Within r2SCAN meta-GGA, the B-Fe pair (B(Si)–Fe(i)) in diamond cubic silicon (charge 0, C3v symmetry, local vibrational mode: the highest of 2 found about its light atoms) (remark: further local modes may be missing) is found to have an isotope shift of the harmonic wavenumber (¹⁰B in place of ¹¹B at the defect's B) of 26.9 cm-1 and an isotope shift of the harmonic wavenumber (³⁰Si in place of ²⁸Si at a Si 2.08 Å from the defect's B) of -2.3 cm-1.